Computed values

crystal  symmetry  case  theory  static ε_r
BeCdZn₂S₄  R3m  -1.5% (0001) biaxial strain  r²SCAN  8.6